First-principles data

| Crystal | System | Functional | Remark | Result |
|---|---|---|---|---|
| reaction MoH2Cp2* → MoH2(cyclo[CCHCHCHCH])(Cp)* + H* on Mo(110) precovered with 11.4 NH per nm² | 1.75 nm² of surface per periodic cell | r2SCAN+rVV10//rev-vdW-DF2 | the same calculation in rev-vdW-DF2 missed its lab check on clean surfaces' barriers; it may split as it lands; the layer rearranges into a higher form than its reference, and a lower one may exist; the barrier may be too low, as DFT didn't follow the whole path | forward activation barrier from the adsorbed reactant 1.52 eV |
| the reaction PF3* → PF2* + F* on Ru(0001) | - | optB88-vdW//rev-vdW-DF2 | the same calculation in rev-vdW-DF2 missed its lab check | forward activation barrier from the adsorbed reactant 0.94 eV; E_TS − E(gas-phase reactant) -0.86 eV |